Calculated properties

DD-r²SCANH+SOC run on TaPO5 [P4/nmm], on the lattice of TaSbO5 finished: calculated minimum direct energy gap = 5.606 eV
GLLB-SC run on HfTiN2S [I4mm], +0.5% biaxial strain in the (001) plane finished: calculated minimum direct energy gap = 1.931 eV